## free-standing (001) slab of antipolar orthorhombic (Pbca) ZrO2 with 6 cation layers, indexed on a 10.1 × 5.3 × 5.1 Å cell, bare, doped with 2 N for O and 1 O vacancy per 53 Å² cell, dopants in the middle layers
r2SCAN+rVV10 results
remark: not checked against measurements; the doped film is only metastable; includes a rearrangement of a face
solution energy (taking up NH3 and giving off H2O): 3.128 eV per N
magnitude of the change on doping in the vacuum-level step: 0.76 eV

## 7-cation-layer free-standing (0001) slab of hexagonal wurtzite ZnO (P63mc), 2×2 cell, with 2 × (OH⁻ added on the positive face and H⁺ added on the negative face), doped with 2 N for O and 1 O vacancy per 36 Å² cell, dopants in the outermost cation layer at the polarization's positive face
LDA on r2SCAN+rVV10 geometries results
remark: not checked against measurements
solution energy (taking up NH3 and giving off H2O): 1.020 eV per N

## unsupported 6-cation-layer (100) slab cleaved from ferroelectric o-HfO2 (Pca21), polar axis c, 1×2 cell, bare, doped with 1 N for O and 1 F for O per 51 Å² cell, dopants in the outermost cation layer
r2SCAN+rVV10 results
remark: not checked against measurements
solution energy (taking up HF and NH3 and giving off H2O): 1.127 eV per N
change on doping in the vacuum-level step (face near the dopants minus far face): -0.49 eV

## unsupported 6-cation-layer Hf0.5Zr0.5O2 (101) slab cleaved from the tetragonal P42/nmc phase, indexed on a 3.6 × 3.6 × 5.2 Å cell, Hf and Zr in alternate planes, bare, doped with 1 N for O and 1 F for O per 45 Å² cell, dopants in the second cation layer
r2SCAN on r2SCAN+rVV10 geometries results
remark: not checked against measurements; the doped film is only metastable
solution energy (taking up HF and NH3 and giving off H2O): 1.432 eV per N
change on doping in the vacuum-level step (face near the dopants minus far face): -0.82 eV